Computed values

Within r2SCAN, Li$_2$TlYO$_4$ (space group I$\bar{4}$m2) is found to have an atomic volume of 12.0 Å³ per atom. SrAu$_2$Ga$_2$ (space group P4/nmm) was studied in r2SCAN, where its formation energy from the elements equals -0.64 eV atom⁻¹.